Calculated properties

Compound	Symmetry	System	Theory	Remark	Result
PuIn2	Cmmm	+2.25% biaxial strain in the (100) plane, other dimensions held	TASK	not the ground state	density of electronic states g(E) within roughly 0.4 eV on either side of the Fermi level 1.446 states/eV per atom; largest on-site spin moment 5.628 μ_B
CaCo2O3	Cmmm	-	r2SCAN	-	density of electronic states g(E) within roughly 0.4 eV on either side of the Fermi level 0.533 states/eV per atom; spin polarisation in the vicinity of the Fermi level -54.32 %; largest on-site spin moment 2.190 μ_B
Mn13Fe3	Amm2	+1.2% biaxial strain in the (100) plane	r2SCAN	doubtful: it relaxed to a cell whose proportions differ from the given one's by over 8%	density of electronic states g(E) within roughly 0.4 eV on either side of the Fermi level 0.722 states/eV per atom; spin polarisation in the vicinity of the Fermi level -54.45 %; largest on-site spin moment 3.794 μ_B; strain-induced change in total energy 4.931 meV/atom; direction-averaged in-plane stress σip (positive for tension) -2.466 GPa
In3NAs2	P3m1	at 1 GPa	LDA	-	density of electronic states g(E) within roughly 0.4 eV on either side of the Fermi level 0.125 states/eV per atom